DFT results

| Compound | System | Theory | Remark | Ru-O separation at the saddle point for the dissociating bond [angstrom] | Absolute value of the transition-state imaginary frequency, frozen slab [1/cm] | ΔE_ZPE‡ for the forward reaction [eV] |
|---|---|---|---|---|---|---|
| reaction Ru(dmbd)(CO)3* → Ru(dmbd)(CO)2* + CO* on Ru(10-15) | dmbd: 2,3-dimethylbutadiene | rev-vdW-DF2 | an earlier saddle may be higher; it probably has a faster way to split | 2.57 | 57 | -0.05 |